Calculated properties

1. monoclinic hafnium oxide (space group #14), point defect Co(Hf), net spin moment: 4 μB for charge +1, 5 μB for charge 0, metastable defect configuration for charge +1: DD-r2SCAN (remark: the same atoms are lower as another defect; may be a broken-symmetry spin state; such values missed their lab check) vertical photoluminescence energy for electron capture at charge +1 4.46 eV
2. corundum (alumina), point defect O(i), M_tot = 1 μ_B at q = +1, M_tot = 0 μ_B at q = 0: r2SCAN (remark: such energies were too low in their lab check) vertical photoluminescence energy for electron capture at charge +1 4.92 eV, vertical absorption energy for exciting a valence band electron to the defect at charge +1 2.23 eV
3. gallium nitride, (Va(N) + Va(Ga)) complex, M_tot = 1 μ_B at q = +1, M_tot = 0 μ_B at q = 0: DD-r2SCAN (remark: such values missed their lab check) vertical photoluminescence energy for electron capture at charge +1 1.48 eV, vertical optical transition energy for electron ionization at q = 0 2.77 eV, vertical optical emission energy, defect to valence band, charge 0 before capture 0.92 eV, vertical absorption energy for exciting a valence band electron to the defect at charge +1 2.21 eV
4. silicon, point defect Fe(i), M_tot = 3 μ_B at q = +1, M_tot = 2 μ_B at q = 0: r2SCAN (remark: this level is far from its measurements; such energies were too low in their lab check) vertical photoluminescence energy for electron capture at charge +1 0.55 eV, vertical optical transition energy for electron ionization at q = 0 0.71 eV, vertical optical emission energy, defect to valence band, charge 0 before capture 0.06 eV, vertical absorption energy for exciting a valence band electron to the defect at charge +1 0.22 eV